Simulation summary

[r2SCAN meta-GGA] orthorhombic GaN₃ScY in Imm2: lattice constant a = 3.204 Å, lattice constant b = 4.691 Å, lattice constant c = 9.544 Å, density = 5.686 g/cm³, mean distance to the nearest neighbour = 2.199 Å